Calculated properties

monoclinic As2Se3 (space group P21/c), interstitial Co, with chemical potentials relative to the elements of 0 eV for Co / r²SCAN+rVV10 with HSE06 band edges (remark: a lower state may be missing; not checked against measurements) / defect formation energy of the +3 charge state for EF at the valence band edge -0.63 eV / defect formation energy of the +2 charge state for EF at the valence band edge -0.93 eV / defect formation energy of the +1 charge state for EF at the valence band edge -0.54 eV / defect formation energy of the 0 charge state for EF at the valence band edge 0.77 eV / defect formation energy of the -1 charge state for EF at the valence band edge 2.13 eV / defect formation energy of the -2 charge state for EF at the valence band edge 4.07 eV
InAl3As4 (space group P-43m, no. 215), Zn_In defect, an ordered alloy, in the growth that favours it most, with chemical potentials relative to the elements of -0.22 eV for Zn and -0.56 eV for In / r²SCAN with HSE06 band edges (remark: not checked against measurements) / defect formation energy of the -1 charge state for EF at the valence band edge 0.93 eV / defect formation enthalpy with the Fermi energy at midgap -0.14 eV
MgZn3Se4 (space group P-43m, no. 215), Sc_Zn defect, an ordered alloy, in the growth that favours it most, with chemical potentials relative to the elements of -2.4 eV for Sc and 0 eV for Zn / r²SCAN with HSE06 band edges + a polaron self-interaction correction (remark: not checked against measurements) / defect formation energy of the 0 charge state for EF at the valence band edge 1.49 eV
clausthalite (PbSe), Sn_Pb defect, in the growth that favours it most, with chemical potentials relative to the elements of -0.58 eV for Sn and -0.96 eV for Pb / r²SCAN+rVV10 with HSE06 band edges (remark: not checked against measurements) / defect formation energy of the 0 charge state for EF at the valence band edge 0.12 eV / defect formation enthalpy with the Fermi energy at midgap 0.12 eV
orthorhombic YF3 (space group Pnma, no. 62), H_F defect, on the 8d site with 3 Y + 8 F neighbours at a mean 2.55 Å, in the growth that favours it most, with chemical potentials relative to the elements of -0.71 eV for H and -5.66 eV for F / r²SCAN with HSE06 band edges (remark: not checked against measurements) / defect formation energy of the +2 charge state for EF at the valence band edge -9.20 eV / defect formation energy of the 0 charge state for EF at the valence band edge 0.32 eV / defect formation energy of the -1 charge state for EF at the valence band edge 9.73 eV / defect formation energy of the -2 charge state for EF at the valence band edge 19.17 eV / defect formation enthalpy with the Fermi energy at midgap 0.32 eV
GaAl3P4 (space group P-43m), Pt on Ga's site, an ordered alloy, in the growth that favours it most, with chemical potentials relative to the elements of -1.29 eV for Pt and -0.5 eV for Ga / r²SCAN with HSE06 band edges (remark: the defect may not keep this charge in a larger cell; an unsure finite-size correction; not checked against measurements) / defect formation energy of the +3 charge state for EF at the valence band edge 2.60 eV
WO3 (space group P21/c), Sr on W's site, in the growth that favours it most, with chemical potentials relative to the elements of -6.95 eV for Sr and -5.96 eV for W / r²SCAN with HSE06 band edges (remark: not converged with the cell's size; not checked against measurements) / defect formation energy of the -2 charge state for EF at the valence band edge 10.46 eV / defect formation energy of the -3 charge state for EF at the valence band edge 12.97 eV / defect formation energy of the -4 charge state for EF at the valence band edge 14.38 eV / defect formation enthalpy with the Fermi energy at midgap 7.31 eV
BiSbTe3 (space group P2/m, no. 10), Cu_Sb defect, an ordered alloy, in the growth that favours it most, with chemical potentials relative to the elements of -0.14 eV for Cu and -0.33 eV for Sb / r²SCAN+rVV10 with HSE06 band edges (remark: an unsure finite-size correction; not checked against measurements) / defect formation energy of the -2 charge state for EF at the valence band edge 0.85 eV / defect formation enthalpy with the Fermi energy at midgap 0.25 eV
CuAu-ordered GaAlAs2 (space group P-4m2), interstitial Fe, an ordered alloy, in the growth that favours it most, with chemical potentials relative to the elements of 0 eV for Fe / r²SCAN with HSE06 band edges (remark: a lower state may be missing; not checked against measurements) / defect formation energy of the +2 charge state for EF at the valence band edge 1.12 eV / defect formation energy of the +1 charge state for EF at the valence band edge 1.35 eV / defect formation energy of the 0 charge state for EF at the valence band edge 2.51 eV / defect formation enthalpy with the Fermi energy at midgap 2.27 eV
MgZn7Se8 (space group F-43m, no. 216), K_Mg defect, an ordered alloy, in the growth that favours it most, with chemical potentials relative to the elements of -2.18 eV for K and -2.81 eV for Mg / r²SCAN with HSE06 band edges (remark: not converged with the cell's size; not checked against measurements) / defect formation energy of the +3 charge state for EF at the valence band edge 2.71 eV / defect formation energy of the +1 charge state for EF at the valence band edge 2.20 eV / defect formation energy of the -1 charge state for EF at the valence band edge 3.40 eV / defect formation enthalpy with the Fermi energy at midgap 2.15 eV
zinc-blende ZnS (space group F-43m), O on S's site, in the growth that favours it most, with chemical potentials relative to the elements of -3.28 eV for O and -1.97 eV for S / r²SCAN with HSE06 band edges (remark: not checked against measurements) / defect formation energy of the 0 charge state for EF at the valence band edge 0.73 eV / defect formation energy of the -1 charge state for EF at the valence band edge 4.23 eV / defect formation enthalpy with the Fermi energy at midgap 0.73 eV
zinc blende CdS, Mn_Cd defect, in the growth that favours it most, with chemical potentials relative to the elements of -0.77 eV for Mn and 0 eV for Cd / r²SCAN with HSE06 band edges (remark: the defect may not keep this charge in a larger cell; not checked against measurements) / defect formation energy of the +3 charge state for EF at the valence band edge 1.08 eV / defect formation energy of the +1 charge state for EF at the valence band edge 0.15 eV
BN (space group F-43m), interstitial Mn, in the growth that favours it most, with chemical potentials relative to the elements of -0.11 eV for Mn / r²SCAN with HSE06 band edges (remark: a lower state may be missing; an unsure finite-size correction; not checked against measurements) / defect formation energy of the +3 charge state for EF at the valence band edge 8.41 eV / defect formation energy of the +2 charge state for EF at the valence band edge 8.05 eV
paraguanajuatite (Bi2Se3), Ni_i defect, in the growth that favours it most, with chemical potentials relative to the elements of -0.07 eV for Ni / r²SCAN+rVV10 with HSE06 band edges (remark: a lower state may be missing; not checked against measurements) / defect formation energy of the +2 charge state for EF at the valence band edge -0.28 eV / defect formation energy of the +1 charge state for EF at the valence band edge 0.30 eV / defect formation energy of the 0 charge state for EF at the valence band edge 0.98 eV / defect formation enthalpy with the Fermi energy at midgap 0.53 eV
MgZnO2 (space group Pmc21), Ni on Mg's site, an ordered alloy, in the growth that favours it most, with chemical potentials relative to the elements of 0 eV for Ni and -3.41 eV for Mg / r²SCAN with HSE06 band edges (remark: a lower state may be missing; the host itself is unstable; the chemical potentials are unsure; the defect may not keep this charge in a larger cell; not checked against measurements) / defect formation energy of the +2 charge state for EF at the valence band edge -0.59 eV
B-Ta2O5 (space group C2/c), Co on Ta's site, in the growth that favours it most, with chemical potentials relative to the elements of -1.77 eV for Co and -8.07 eV for Ta / r²SCAN with HSE06 band edges (remark: an unsure finite-size correction; not checked against measurements) / defect formation energy of the +5 charge state for EF at the valence band edge -1.27 eV
cristobalite-like GeSe2 (space group I-42d, no. 122), Rh_Ge defect, in the growth that favours it most, with chemical potentials relative to the elements of -1.18 eV for Rh and -0.49 eV for Ge / r²SCAN+rVV10 with HSE06 band edges (remark: an unsure finite-size correction; not checked against measurements) / defect formation energy of the -4 charge state for EF at the valence band edge 9.84 eV / defect formation energy of the -5 charge state for EF at the valence band edge 12.31 eV
Ga3AlP4 (space group P-43m, no. 215), Ir_Ga defect, an ordered alloy, in the growth that favours it most, with chemical potentials relative to the elements of -1.21 eV for Ir and -0.42 eV for Ga / r²SCAN with HSE06 band edges (remark: an unsure finite-size correction; not checked against measurements) / defect formation energy of the -4 charge state for EF at the valence band edge 11.81 eV
Zn4SeS3 (space group P-43m, no. 215), Sc_Zn defect, an ordered alloy, in the growth that favours it most, with chemical potentials relative to the elements of -2.56 eV for Sc and 0 eV for Zn / r²SCAN with HSE06 band edges (remark: not checked against measurements) / defect formation energy of the +1 charge state for EF at the valence band edge -0.79 eV / defect formation energy of the -1 charge state for EF at the valence band edge 4.98 eV / defect formation enthalpy with the Fermi energy at midgap 0.72 eV
silicon carbodiimide nitride (space group Aea2, #41), Er replacing C, at chemical potentials of -5.01 eV (Er) and 0 eV (C) with respect to the elemental reference phases / r²SCAN with HSE06 band edges (remark: the host itself is unstable; the chemical potentials are unsure; not converged with the cell's size; an unsure finite-size correction; the guest's 4f shell is frozen; not checked against measurements) / defect formation energy of the +3 charge state for EF at the valence band edge 1.23 eV / defect formation energy of the -4 charge state for EF at the valence band edge 23.70 eV / defect formation energy of the -5 charge state for EF at the valence band edge 30.06 eV
cubic Sc2O3, Au_i defect, with the pure elements as reservoirs / DFT-HSE06 (remark: a lower state may be missing; an unsure finite-size correction; not checked against measurements) / defect formation energy of the +5 charge state for EF at the valence band edge -0.65 eV
InAl7N8 (space group Cm, no. 8), Fe_i defect, an ordered alloy, with chemical potentials relative to the elements of -0.11 eV for Fe / r²SCAN with HSE06 band edges (remark: a lower state may be missing; an unsure finite-size correction; not checked against measurements) / defect formation energy of the +4 charge state for EF at the valence band edge 0.26 eV / defect formation energy of the +3 charge state for EF at the valence band edge -0.34 eV
ZnInGaO4 (space group R3m), Ca on In's site, in the growth that favours it most, with chemical potentials relative to the elements of -5.47 eV for Ca and -2.98 eV for In / r²SCAN with HSE06 band edges (remark: not checked against measurements) / defect formation energy of the +1 charge state for EF at the valence band edge 2.03 eV
cubic CdTe, Al_Cd defect, in the growth that favours it most, with chemical potentials relative to the elements of 0 eV for Al and -0.08 eV for Cd / r²SCAN+rVV10 with HSE06 band edges + a hydrogenic model with r²SCAN's band mass (remark: not checked against measurements) / defect formation energy of the 0 charge state for EF at the valence band edge 0.62 eV
hexagonal La2O3, Co_La defect, in the growth that favours it most, with chemical potentials relative to the elements of -2.03 eV for Co and -7.53 eV for La / r²SCAN with HSE06 band edges (remark: an unsure finite-size correction; not checked against measurements) / defect formation energy of the -4 charge state for EF at the valence band edge 17.77 eV
orthorhombic SrBi2Ta2O9 (space group Cmc21, no. 36), Li_Sr defect, in the growth that favours it most, with chemical potentials relative to the elements of -2.93 eV for Li and -6.07 eV for Sr / r²SCAN with HSE06 band edges + a polaron self-interaction correction (remark: not checked against measurements) / defect formation energy of the 0 charge state for EF at the valence band edge 1.88 eV
2H-MoTe2 (space group P63/mmc), Sr on Mo's site, in the growth that favours it most, with chemical potentials relative to the elements of -4.04 eV for Sr and -0.92 eV for Mo / r²SCAN+rVV10 with HSE06 band edges (remark: a lower state may be missing; not checked against measurements) / defect formation energy of the -3 charge state for EF at the valence band edge 7.35 eV / defect formation energy of the -4 charge state for EF at the valence band edge 8.79 eV
trigonal YOF, Au_Y defect, in the growth that favours it most, with chemical potentials relative to the elements of 0 eV for Au and -8.27 eV for Y / r²SCAN with HSE06 band edges (remark: not checked against measurements) / defect formation energy of the 0 charge state for EF at the valence band edge 3.26 eV / defect formation energy of the -1 charge state for EF at the valence band edge 6.10 eV / defect formation energy of the -2 charge state for EF at the valence band edge 9.24 eV / defect formation enthalpy with the Fermi energy at midgap 2.61 eV
rhombohedral LaAlO3 (space group R-3c), interstitial Ti, in the growth that favours it most, with chemical potentials relative to the elements of -0.29 eV for Ti / r²SCAN with HSE06 band edges (remark: a lower state may be missing; the defect may not keep this charge in a larger cell; not checked against measurements) / defect formation energy of the -2 charge state for EF at the valence band edge 19.22 eV
Ge4SeS3 (space group P-1, no. 2), Ga_Ge defect, an ordered alloy, on the 2i site with 3 S neighbours at a mean 2.44 Å, in the growth that favours it most, with chemical potentials relative to the elements of -1.14 eV for Ga and 0 eV for Ge / r²SCAN+rVV10 with HSE06 band edges (remark: not checked against measurements) / defect formation energy of the +1 charge state for EF at the valence band edge 0.88 eV / defect formation energy of the 0 charge state for EF at the valence band edge 1.15 eV / defect formation energy of the -1 charge state for EF at the valence band edge 1.69 eV / defect formation enthalpy with the Fermi energy at midgap 0.88 eV
ceria (CeO2), Rh_Ce defect, in the growth that favours it most, with chemical potentials relative to the elements of -0.41 eV for Rh and -8.7 eV for Ce / r²SCAN with HSE06 band edges (remark: not checked against measurements) / defect formation energy of the +6 charge state for EF at the valence band edge -3.83 eV / defect formation energy of the +5 charge state for EF at the valence band edge -3.40 eV / defect formation energy of the +4 charge state for EF at the valence band edge -2.23 eV / defect formation energy of the +3 charge state for EF at the valence band edge -0.62 eV / defect formation energy of the +2 charge state for EF at the valence band edge 0.64 eV / defect formation energy of the +1 charge state for EF at the valence band edge 1.36 eV
alpha-Si3N4 (space group P31c, no. 159), Gd_Si defect, on the 6c site with 4 N neighbours at a mean 1.74 Å, in the growth that favours it most, with chemical potentials relative to the elements of -3.14 eV for Gd and -1.6 eV for Si / r²SCAN with HSE06 band edges (remark: not converged with the cell's size; an unsure finite-size correction; the guest's 4f shell is frozen; not checked against measurements) / defect formation energy of the -3 charge state for EF at the valence band edge 18.24 eV / defect formation energy of the -4 charge state for EF at the valence band edge 24.90 eV / defect formation energy of the -5 charge state for EF at the valence band edge 30.59 eV